DFT results

DFT (r2SCAN) gives YMgZn [Pnma] a mean interband ε2 from 800 to 2500 nm of 28.

DFT (r2SCAN) gives In$_2$Mo$_{15}$Se$_{19}$ [R$\bar{3}$c] a mean interband ε2 from 800 to 2500 nm of 8.5.

DFT (r2SCAN) gives LaNiRhSbP [P4/nmm] a mean interband ε2 from 800 to 2500 nm of 26.

DFT (r2SCAN) predicts that Sc$_3$FeZn$_2$ [P4/mmm] has a mean interband ε2 from 800 to 2500 nm of 20.

DFT (r2SCAN) predicts that La$_2$MnCuN [P4/mmm] has a mean interband ε2 from 800 to 2500 nm of 26.

DFT (r2SCAN) predicts that TaNb$_4$Ir$_5$ [P4/mmm] has a mean interband ε2 from 800 to 2500 nm of 16.

DFT (r2SCAN) predicts that Ni$_2$IrPd [R$\bar{3}$m] has a mean interband ε2 from 800 to 2500 nm of 75.

DFT (r2SCAN) gives Ti2PdPt2 [P4/mbm] a mean interband ε2 from 800 to 2500 nm of 52.

DFT (r2SCAN) predicts that Zr2PtGe2 [P4/mbm] has a mean interband ε2 from 800 to 2500 nm of 32.

DFT (r2SCAN) predicts that TiIr$_6$Zn$_5$ [Cmmm] has a mean interband ε2 from 800 to 2500 nm of 23.

DFT (r2SCAN) gives TiCu$_5$ [Cmmm] a mean interband ε2 from 800 to 2500 nm of 30.

DFT (r2SCAN) gives Ta$_3$Nb$_3$B$_4$ [Amm2] a mean interband ε2 from 800 to 2500 nm of 34.

DFT (r2SCAN) gives Y$_2$ScIr$_4$Ga$_3$ [P$\bar{4}$m2] a mean interband ε2 from 800 to 2500 nm of 26.

DFT (r2SCAN) gives RhPtSn$_4$ [P4/mmm] a mean interband ε2 from 800 to 2500 nm of 23.

DFT (r2SCAN) predicts that Y$_4$InN$_3$ [P6$_3$/mmc] has a mean interband ε2 from 800 to 2500 nm of 15.

DFT (r2SCAN) predicts that Ag$_6$Au$_5$Sb [Immm] has a mean interband ε2 from 800 to 2500 nm of 52.

DFT (r2SCAN) predicts that NbRh$_6$Sn [P4/mmm] has a mean interband ε2 from 800 to 2500 nm of 52.

DFT (r2SCAN) gives MgAu$_6$Zn$_5$ [Immm] a mean interband ε2 from 800 to 2500 nm of 21.

DFT (r2SCAN) gives ScZnAlSn [Pmmm] a mean interband ε2 from 800 to 2500 nm of 22.

DFT (r2SCAN) gives HfZrSi [Fmmm] a mean interband ε2 from 800 to 2500 nm of 29.

DFT (r2SCAN) gives Zr$_6$MoRu$_5$ [Cmmm] a mean interband ε2 from 800 to 2500 nm of 22.

DFT (r2SCAN) gives Zr$_5$Al$_{11}$ [P4mm] a mean interband ε2 from 800 to 2500 nm of 35.

r2SCAN+rVV10 predicts that BaPdBi$_2$ [Cmmm] has a mean interband ε2 from 800 to 2500 nm of 31.

DFT (r2SCAN) gives ZrRu$_6$P$_4$ [P$\bar{6}$m2] a mean interband ε2 from 800 to 2500 nm of 28.

DFT (r2SCAN) predicts that Ti$_4$InC$_3$ [P6$_3$/mmc] has a mean interband ε2 from 800 to 2500 nm of 25.

DFT (r2SCAN) gives barium monogermanide [Cmcm] a mean interband ε2 from 800 to 2500 nm of 11.

DFT (r2SCAN) predicts that Y$_3$Rh$_3$Ga$_8$ [Immm] has a mean interband ε2 from 800 to 2500 nm of 34.

DFT (r2SCAN) gives PdSi [P4/nmm] a mean interband ε2 from 800 to 2500 nm of 19.

DFT (r2SCAN) gives LaRh$_6$Ge$_4$ [P$\bar{6}$m2] a mean interband ε2 from 800 to 2500 nm of 33.

DFT (r2SCAN) predicts that PtAg2Au6 [C2/m] has a mean interband ε2 from 800 to 2500 nm of 20.

DFT (r2SCAN) predicts that V$_2$RhIr [Amm2] has a mean interband ε2 from 800 to 2500 nm of 38.

DFT (r2SCAN) predicts that YbTaRu$_2$ [P4/mmm] has a mean interband ε2 from 800 to 2500 nm of 30.